Computed values

arsenic dioxide (AsO2) (C2/c, no. 15) was studied in AM05, where its theoretical direct band gap equals 2.107 eV.

In the lab, unstrained GeSe2 (amorphous) shows an optical gap of 2.24 eV (298 K, approximate). germanium(IV) selenide (GeSe2) (Fdd2, no. 43) (+5.4% [100]/[010] shear strain) was studied in r2SCAN0, where its theoretical band gap equals 3.34 eV.